First-principles data

The (010) facet of monoclinic yttrium tungsten oxide YWO4 (#15) (16.4 Å film) was studied in r2SCAN, where its electron work function equals 3.5 eV. The (10-10) facet of hexagonal magnesium ruthenium arsenide MgRuAs (#189) (17.3 Å film) was studied in r2SCAN, where its electron work function equals 4.2 eV. BaAg2SiSe2Te2 (Fmm2) was studied in rMS-RPBEl (remark: doubtful: it includes the strain energy of another functional's geometry), where its E_f equals -0.6 eV atom⁻¹. Within AM05, Sn substituting for Ge in thortveitite-type Sc2Ge2O7 (#12) (1 in 6) (remark: doubtful: it includes the strain energy of another functional's geometry) is found to have a substitutional energy of 1.1 eV. Lu substituting for Bi in skippenite (Bi2Se2Te) (7.14% Lu) was studied in HSE06+D3, where its cell length a equals 4.211 Å, its cell parameter along the c axis equals 30.00 Å, its ⟨d⟩ from the doped site to its 6 NNs equals 2.940 Å and its relative change in volume per atom equals -0.510 %. Within MN12-SX, cubic ordered In0.25Ga0.75P (#221) is found to have a calculated electronic band gap of 0.0 eV. orthorhombic cesium copper silver oxide Cs2CuAgO2 (#69) was studied in LDA (remark: doubtful), where its hole eff. mass (directional harmonic avg.) equals 3.008 m_e. Within PBEsol, orthorhombic plutonium ruthenium osmium boride Pu2RuOsB8 (#38) (remark: not the ground state) is found to have a net magnetic moment μ of 0.8 μB per atom. Sc8Ni6InSn (P2/m) was studied in MACE-MPA-0 (machine-learned potential), where its V/N equals 18 Å3/atom. Within HSE06, triclinic AlTiBrCl5 (#1) is found to have a calculated electronic band gap of 2.3 eV. Within PBEsol, the (010) facet of monoclinic titanium hafnium molybdenum carbide Ti2HfMoC4 (#12) (6.2 Å film) is found to have an electron work function of 4.0 eV. A neutral Zn interstitial in Cd4Zn3S4Se3 (R3m) (42-atom cell, from the pure elements) was studied in r2SCAN, where its E_form equals 2.5 eV. The (110) facet of tetragonal Ni-In-Al compound Ni3InAl2 (#123) (8.3 Å film) was studied in LDA (remark: doubtful: it includes the strain energy of another functional's geometry), where its surface energy per unit area equals 1.7 J/m^2. monoclinic calcium molybdenum oxide CaMo2O6 (#12) was studied in PBEsol, where its net magnetic moment μ equals 0.2 μB per atom. Within PBEsol+DMFT, trigonal nickel bismuth telluride NiBiTe (#156) is found to have a largest local d moment surviving at long times in the paramagnet of 0.046 Bohr magnetons and a max. d-shell μ_inst of 0.973 Bohr magnetons. The (100) facet of tetragonal Fe-Ir compound Fe8Ir (#139) (8.5 Å film) was studied in vdW-DF-C09, where its net magnetic moment μ equals 2.5 μB per atom. Within r2SCAN, a neutral Cu-site vacancy in hexagonal Ba-Mg-Rh-Cu compound Ba4Mg2RhCu (#187) (32-atom cell) is found to have an average displacement of first-nearest-neighbor atoms away from the defect site of -0.158 Å and a max. displacement of host atoms of 0.158 Å. Within r2SCAN+D3(BJ)-ATM+SOC, the (010) facet of orthorhombic scandium gallium nitride ScGa2N3 (#36) (8.6 Å film) is found to have an IP of 5.6 eV. Within HSE06, Sr substituting for Ba in tetragonal Ba-Rh-Ir-Sn compound BaRhIrSn2 (#119) (1 in 5) is found to have a substitutional energy of 0.0 eV. cubic Sr-In compound SrIn5 (#216) was studied in PBEsol, where its D(E) averaged from about 0.4 eV below to about 0.4 eV above EF equals 0.556 states/eV per atom. hexagonal Ir2Ti2SiGe (#187) was studied in PET-MAD-S 1.6 (machine-learned potential), where its V/N equals 15 Å3/atom. A neutral Cu interstitial in tetragonal ordered Hf0.5Zr0.5O2 (#109) (24-atom cell, from the pure elements) was studied in PBEsol, where its E_form equals 5.4 eV. Sb substituting for Se in a sheet of GaInSeTe (1 in 9) was studied in r2SCAN+D3(BJ)-ATM (remark: doubtful), where its electron work function equals 5.7 eV. Within optB86b-vdW, the (110) surface of ScZrNi2 (Fm-3m) (6.7 Å film) is found to have an electron work function of 3.7 eV.